- pristine Ru(0001), N atom (bonded to N, and to Ru of the surface) of intact adsorbed N2, coverage 0.99 per nm²: r2SCAN ΔSCF on r2SCAN+rVV10 geometries nitrogen 1s electron binding energy below the Fermi level after calibration against a single experimental peak 400.33 eV
- α-cristobalite SiO2(101) with 4.9 Q³ silanols/nm², N atom (in C8H22HfN3; bonded to 2 H and Hf; accepting an H bond from O) of the adsorbed product of the step O-Hf(NEt2)3* + NH3 → O-Hf(NH2)(NEt2)2* + HNEt2 (earlier: Hf(NEt2)4 binds at O-H and loses NEt2 as HNEt2), coverage 0.61 per nm²: r2SCAN ΔSCF on r2SCAN+rVV10 geometries (remark: its lab check passed, but had no case like this; the product may have lower forms) EB(N 1s) (adsorbate-free surface E_vac = 0, calibrated to one experimental line) 403.38 eV
- clean (0001) surface of β-Si3N4, N atom (bonded to 2 C and Hf, and to Si of the surface; one of 3 alike) of intact adsorbed Hf(NMe2)4, coverage 0.67 per nm²: PBEsol ΔSCF on r2SCAN+rVV10 geometries (remark: its lab check passed, but had no case like this; the surface is metastable, as it has a lower form; partly dissociated, with a bond stretched by over 18%) EB(N 1s) (adsorbate-free surface E_vac = 0, calibrated to one experimental line) 404.80 eV, N 1s binding energy shift relative to the substrate peak 1.99 eV
- AlN(10-10), with one NH2 on each top Al and one H on each top N, surface N atom (bonded to H and Al, and to Hf of the adsorbate; accepting an H bond from N; level with the adsorbate-free surface's top heavy atom) beside the adsorbed product of the step N-H* + Hf(NMe2)4 → N-Hf(NMe2)3* + HNMe2, coverage 1.08 per nm²: HSE06 ΔSCF on r2SCAN+rVV10 geometries (remark: its lab check passed, but had no case like this; the product may have lower forms) EB(N 1s) (adsorbate-free surface E_vac = 0, calibrated to one experimental line) 400.15 eV, N 1s binding energy shift relative to the substrate peak -0.79 eV